Calculations on Rb2AuSn (space group C2/c) (treated as non-magnetic) with r2SCAN meta-GGA yield a formation energy of -0.27 eV per atom.
With r2SCAN meta-GGA, we obtain for BaReO4Cl (space group I-4) a formation energy of -2.26 eV per atom.